Calculated properties

According to DFT-PBE, the (101) Sn₂Co surface in I4/mcm (film 6.1 angstroms in thickness) has a near-Fermi-level density of states (DOS, window half-width ≈ 0.2 eV) of 0.729 states/eV per atom. According to DFT (LDA), PdTaNbS6 in Cm has a near-Fermi-level density of states (DOS, window half-width ≈ 0.2 eV) of 0.155 states/eV per atom. At the DFT-r2SCAN level, the (100) WGeSi surface in I4mm (film 9.8 angstroms in thickness) shows a near-Fermi-level density of states (DOS, window half-width ≈ 0.2 eV) of 0.546 states/eV per atom. At the DFT-PBE level, the (001) MnP-type WP surface in Pnma (film 9.4 angstroms in thickness) shows a near-Fermi-level density of states (DOS, window half-width ≈ 0.2 eV) of 0.576 states/eV per atom. According to DFT-PBE, a (110)-oriented slab of TiH₂ (roughly 8 Å in thickness, outermost Ti sites occupied by Lu) has a near-Fermi-level density of states (DOS, window half-width ≈ 0.2 eV) of 0.441 states/eV per atom. According to DFT-PBE, RhCo in P4/mmm has a near-Fermi-level density of states (DOS, window half-width ≈ 0.2 eV) of 1.269 states/eV per atom, a spin polarization near EF of -29.25 % and a largest on-site spin moment of 1.740 μB. At the DFT-PBE level, the (100) D023-Ga₃Zr surface in I4/mmm (film 10.0 angstroms in thickness) shows a near-Fermi-level density of states (DOS, window half-width ≈ 0.2 eV) of 0.404 states/eV per atom. At the DFT-PBEsol level, a (10-10) film of Zr (about 11 Å thick, with Ta for the outermost Zr) shows a near-Fermi-level density of states (DOS, window half-width ≈ 0.2 eV) of 1.547 states/eV per atom. At the DFT-PBEsol level, the (001) surface of HfTiSi4 in P2/c (4.2 Å film) (remark: doubtful) shows a near-Fermi-level density of states (DOS, window half-width ≈ 0.2 eV) of 0.425 states/eV per atom. At the DFT-PBE level, Li2GaPTe in P4/mmm shows a near-Fermi-level density of states (DOS, window half-width ≈ 0.2 eV) of 0.251 states/eV per atom. At the vdW-DF-cx level, the (112̄0) Ta₂ZrC₃ surface in P3̄m1 (film 9.6 angstroms in thickness) shows a near-Fermi-level density of states (DOS, window half-width ≈ 0.2 eV) of 0.350 states/eV per atom. At the DFT-PBE level, h-RuZrP in P6̄2m shows a near-Fermi-level density of states (DOS, window half-width ≈ 0.2 eV) of 0.602 states/eV per atom. According to optB88-vdW, the (100) NbTaAsP surface in Imm2 (film 10.1 angstroms in thickness) has a near-Fermi-level density of states (DOS, window half-width ≈ 0.2 eV) of 0.487 states/eV per atom. At the rVV10 level, MoTiSi₄ in F222 shows a near-Fermi-level density of states (DOS, window half-width ≈ 0.2 eV) of 0.362 states/eV per atom. At the DFT-PBEsol level, the (110) TiZrN₂ surface in P4/mmm (film 6.6 angstroms in thickness) shows a near-Fermi-level density of states (DOS, window half-width ≈ 0.2 eV) of 0.425 states/eV per atom. At the DFT (LDA) level, the (101̄0) TiSe surface in P6₃/mmc (film 5.8 angstroms in thickness) (remark: doubtful) shows a near-Fermi-level density of states (DOS, window half-width ≈ 0.2 eV) of 0.596 states/eV per atom.